Ca2PH (P-3m1); RPA@r2SCAN; heat of formation -0.71 eV/atom